Simulation summary

With LAK on r2SCAN geometries, we obtain for an O atom (neighbours Zn at 1.96 Å (which has 4 O), Ga at 2.03 Å (5 O), In at 2.13 Å (5 O), In at 2.29 Å (6 O); 2.71 Å from the defect) at an O vacancy (charge +2; the missing O was bonded to 1 In, 1 Ga and 2 Zn; nearest metals Zn at 2.2 Å, Zn at 2.4 Å, In at 2.4 Å, Ga at 3.0 Å and In at 3.6 Å) in InGaZnO4 (amorphous) (remark: such values missed their lab check; a learned potential made the glass; includes a lasting rearrangement of the glass; the sign means little, as η is near 1) a ¹⁷O QCC (C_Q) of 1.88 MHz and an electric field gradient asymmetry parameter of 0.82.